{"compound": "trigonal TiCo2NiSi5", "space_group": "P3m1, trigonal", "method": "MS-PBEl", "remark": "doubtful: it includes the strain energy of another functional's geometry", "ΔE_f [eV per atom]": -0.43}
{"compound": "trigonal Ti9Mn3CN2", "space_group": "P-3m1, trigonal", "method": "optPBE-vdW", "remark": "doubtful: it includes the strain energy of another functional's geometry", "ΔE_f [eV per atom]": -0.63}